With AMSET without the carriers' screening of phonons (r2SCAN's bands fitted to HSE06's, with spin-orbit coupling), we obtain for tetragonal Li₂CdGeTe₄ [I4̄2m, no. 121] an AMSET-predicted Seebeck coefficient α at n_h = 10¹⁹ cm⁻³ and T = 600 K of 370 uV/K, a polar optical phonon scattering rate of holes in the pure crystal at 600 K of 115.8 per ps and a Fröhlich scattering fraction for holes in the impurity-free crystal at 600 K of 82 %.
With r2SCAN, we obtain for La2SnS5 [Pbam] a mass density of 5.07 g/cm3, an E_hull (compound itself excluded from the hull) of -12 meV/atom and a cohesive energy of 5.02 eV atom⁻¹.
Calculations on cubic NiRuBeSi [F4̄3m, no. 216] with r2SCAN yield a net magnetization of 0.00 μB/atom.
With HSE06, we obtain for CuAl2SbTe2 [I-4m2] a calculated minimum direct band gap of 1.46 eV.